At the HISS level, Zn2Hg4Se5Te (P3m1) (+3% biaxial strain in the (10-10) plane) shows a volume of 28.5 Å³ per atom.
According to DFT (PBEsol), HfKCsF₆ (P312, #149) has a static permittivity of 6.3.
At the GFN1-xTB (tight binding) level, ordered Ga₀.₇₅Al₀.₂₅N (I4̄2m, #121) (-3% uniaxial strain along [001]) shows a volume of 12.6 Å³ per atom.
At the DFT (PBEsol) level, Au₂K₂Se₃S (Amm2, #38) shows a volume of 26.3 Å³ per atom.
According to rev-vdW-DF2, PtV₅ (Cmmm, #65) (on the lattice of Ta5Pt) has a net moment of 0.00 μB per atom.
At the r2SCAN meta-GGA level, ordered SnSe₀.₈Te₀.₂ (I4/mmm, #139) shows a density of 6.081 g/cm³, a mean distance to the nearest neighbour of 3.002 Å, a lattice constant a of 4.315 Å, a lattice constant c of 30.42 Å and a mean distance from the Sn site to its 6 nearest neighbours of 3.049 Å.
At the DFT (PBEsol) level, SrZnAl2O5 (C2) shows a hole mass (harmonic mean over directions) of 2.089 m_e, a shear modulus (Hill average) of 30.02 GPa, a Young's modulus (Hill average) of 82.19 GPa, a Poisson's ratio (Hill average) of 0.369 and a longitudinal speed of sound in a polycrystal of 5.742 km/s.
At the r2SCAN meta-GGA level, InPd₂F₈ (C2/m, #12) (-0.5% uniaxial strain along [010]) (remark: without LO-TO splitting) shows a top optical phonon of 601 cm⁻¹.